Within DD-PBE0 on HSE06 geometries, Cd on Si's site in diamond cubic Si in Fd-3m (charge +1, spin 3/2, about Td symmetry) is found to have a N↑ − N↓ summed over all Cd atoms of 0.32 electrons and a N↑ − N↓ summed over all Si atoms of 2.68 electrons.